First-principles data

PET-OMat-S (machine-learned potential) predicts that rhombohedral CsInC2S6 (space group R-3) has a Hill-averaged shear modulus GH of 8.50 GPa, a Hill Young's modulus EH of 22.13 GPa, a C11 of 41.35 GPa, a C12 of 8.68 GPa, a C13 of 10.73 GPa and a C33 of 27.12 GPa.
DFT (LDA) gives cubic cadmium monoxide (space group Pm-3m) (remark: doubtful: it includes the strain energy of another functional's geometry) a total energy per atom referenced to the zinc-blende (B3) structure of 290.4 meV atom⁻¹.
r²SCAN+D3(BJ)-ATM predicts that orthorhombic Cs2Rb2NaAg3S4 (space group Fmm2) has an average electron effective mass of 0.26 m₀.
DFT (r2SCAN) predicts that orthorhombic Zr3SeS (space group Cmcm) has a lowest ω_opt(Γ) (< 0 if imaginary) of 86.86 cm⁻¹.
hybrid DFT (HSE06) gives tetragonal Ti2MoB2 (space group P4/mbm) a density of states N(E) averaged over approximately EF ± 0.2 eV of 0.358 states/eV per atom.
PET-OMAD-S (machine-learned potential) predicts that rhombohedral In2Ga5Sb7 (space group R3m) has a C44 of 20.03 GPa, a Hill-averaged Poisson ratio of 0.279, an empirically predicted hardness HV of 3.522 GPa, a vL (polycrystal) of 3.682 km/s, a S-wave velocity of the polycrystalline material of 2.038 km/s and a Debye temperature from elastic wave velocities of 217.0 K.
DFT-PBEsol gives trigonal Si5C (space group P3m1) (external pressure of 2 GPa) a density of states N(E) averaged over approximately EF ± 0.2 eV of 0.149 states/eV per atom.
DFT (r2SCAN) gives BeAg2SiS4 (space group I-4) a reciprocal of the direction-averaged inverse hole effective mass of 0.944 m₀.
r²SCAN+SOC predicts that rhombohedral NbTa2C2 (space group R-3m) (lattice parameters set to NbV2C2 values) has a calculated bandgap energy of 0.00 eV.
vdW-DF3-opt2 gives alpha-carbon monoxide a lowest ω_opt(Γ) (< 0 if imaginary) of 36.76 cm⁻¹.
optB88-vdW predicts that tetragonal YLuH4 (space group P4/nmm) (superlattice with 2/2 periodicity) has a density of states N(E) averaged over approximately EF ± 0.4 eV of 0.208 states/eV per atom.
GW (G0W0 from PBE) gives orthorhombic AuNCO (space group Cmcm) (lattice parameters set to AgNCO values) a calculated smallest direct gap of 1.835 eV.
DFT (r2SCAN) predicts that rhombohedral Mg2LaTaO6 (space group R-3) has a ρ_calc of 5.998 g/cm³, a nearest-neighbor distance averaged over all atoms of 2.044 Å, an a-axis length of 5.578 Å, a cell parameter along the c axis of 14.32 Å and an average distance from the Mg site to its 6 nearest neighbors of 2.165 Å.
DFT-PBEsol predicts that YCO (space group C2/m) has a lowest ω_opt(Γ) (< 0 if imaginary) of 119.7 cm⁻¹.
r²SCAN+D3(BJ) gives SiN2 (space group Pa-3) a lowest ω_opt(Γ) (< 0 if imaginary) of 421.3 cm⁻¹, a relative permittivity εr (electronic contribution, averaged over directions) of 5.179, a directionally averaged long-wavelength refractive index of 2.276 and a double refraction (ne − no) of 0.000.
DD-r²SCANH predicts that tetragonal LaBi2O4Br (space group P4/mmm) (+1.6% [100] uniaxial strain) has a calculated smallest direct gap of 3.327 eV.